Within BEEF-vdW, a neutral Cu vacancy (7-fold site) in ScCu9Al2 (C2/m) (36-atom cell) (remark: doubtful: a label or description may not fit the structure that was computed) is found to have a N(E) within ~0.4 eV of EF of 0.441 states/eV per atom.

The neutral hydrogen interstitial in Ti₆Co₅ (#65) (33 atoms per supercell) was studied in PBEsol, where its N(E) within ~0.4 eV of EF equals 1.119 states/eV per atom and its spin polarization P close to the Fermi level equals 6.71 %.

Hf₃Si (#223) was studied in rSCAN, where its N(E) within ~0.4 eV of EF equals 1.017 states/eV per atom.

P substituting for S in PdSeS (P3m1) (1 in 9) was studied in r2SCAN+D3(BJ), where its N(E) within ~0.4 eV of EF equals 0.340 states/eV per atom.

Within PBEsol, a neutral scandium vacancy (site 1 of 2) in Sc₄TiN₅ (#139) (50 atoms per supercell) is found to have a N(E) within ~0.4 eV of EF of 0.103 states/eV per atom.

Within r2SCAN+rVV10, Y₂Cu₇Al (#115) is found to have a N(E) within ~0.4 eV of EF of 0.489 states/eV per atom.

BaSrAu2Sn2 (Imm2) was studied in vdW-DF2, where its N(E) within ~0.4 eV of EF equals 0.772 states/eV per atom.

Bi substituting for Cu in Ba2CuO3 (Immm) (11.1% Bi) was studied in PBEsol (remark: doubtful: the cells may differ in a second way, such as a distortion that only some of them made, so their differences needn't come from the stated change), where its N(E) within ~0.4 eV of EF equals 0.141 states/eV per atom.

LaAu2Ge2 (I4/mmm) was studied in HISS, where its N(E) within ~0.4 eV of EF equals 0.208 states/eV per atom.

A neutral In-on-Au antisite (12-fold site) in Au8CuIn2 (Immm) (33-atom cell) was studied in r2SCAN+SOC, where its N(E) within ~0.4 eV of EF equals 0.314 states/eV per atom.

Within r2SCAN+D3(BJ), Si substituting for P in NiAs-type AlP (P63/mmc) (1 in 24) is found to have a N(E) within ~0.4 eV of EF of 0.176 states/eV per atom.

Within r2SCAN, a substitutional lead impurity at the chromium site in TaCr₂ (#227) (1-in-16 replacement) is found to have a N(E) within ~0.4 eV of EF of 0.834 states/eV per atom.

Within LDA, a substitutional cobalt impurity at the copper site (site 1 of 2) in tetragonal Cu₃AsS₄ (1-in-15 replacement) is found to have a N(E) within ~0.4 eV of EF of 0.375 states/eV per atom.

Ti₃NiAgAl (#139) was studied in r2SCAN+rVV10, where its N(E) within ~0.4 eV of EF equals 0.974 states/eV per atom.

A substitutional gallium impurity at the germanium site in Pt₃Ge₂Si₂ (#2) (1-in-10 replacement) was studied in HSE06, where its N(E) within ~0.4 eV of EF equals 0.247 states/eV per atom.

A neutral palladium vacancy (site 4 of 7) in Pd₁₃Ni₂ (#2) (30 atoms per supercell) was studied in vdW-DF, where its N(E) within ~0.4 eV of EF equals 1.569 states/eV per atom, its spin polarization P close to the Fermi level equals -32.57 %, its net μ_spin per cell equals 11.5 Bohr magnetons and its highest spin moment of any atom equals 0.992 Bohr magnetons.

Within HSE06, a substitutional bismuth impurity at the tungsten site (site 3 of 3) in HfW₃N₂ (#99) (with 8.33% bismuth) is found to have a N(E) within ~0.4 eV of EF of 0.219 states/eV per atom.

Within r2SCAN+rVV10+SOC, Sn substituting for V in NiV2Se6 (C2/m) (1 in 6) is found to have a N(E) within ~0.4 eV of EF of 0.387 states/eV per atom.

A substitutional tin impurity at the aluminum site in YPt₂Al₃ (#164) (1-in-27 replacement) was studied in optB86b-vdW, where its N(E) within ~0.4 eV of EF equals 0.380 states/eV per atom.

Within PBEsol, Ag substituting for V in B2 VRu (Pm-3m) (1 in 16) is found to have a N(E) within ~0.4 eV of EF of 1.286 states/eV per atom.

Within HSE06, Sn substituting for Al in Y3AlO (R-3m) (1 in 7) is found to have a N(E) within ~0.4 eV of EF of 0.563 states/eV per atom.

A neutral nickel vacancy (site 2 of 5) in LaScNi₁₀ (#47) (24 atoms per supercell) was studied in HSE06, where its N(E) within ~0.4 eV of EF equals 0.339 states/eV per atom, its spin polarization P close to the Fermi level equals -21.44 %, its net μ_spin per cell equals 9.648 Bohr magnetons and its highest spin moment of any atom equals 0.792 Bohr magnetons.

A neutral molybdenum vacancy in CaMo₂Ge₂C (#123) (24 atoms per supercell) was studied in r2SCAN, where its N(E) within ~0.4 eV of EF equals 0.509 states/eV per atom.

Within optB88-vdW, TaMo₃Se₇Te (#156) is found to have a N(E) within ~0.4 eV of EF of 0.246 states/eV per atom.